DFT results

## SrMnO3 (space group Pm-3m)
r2SCAN results
enthalpy of formation: -2.6 eV per atom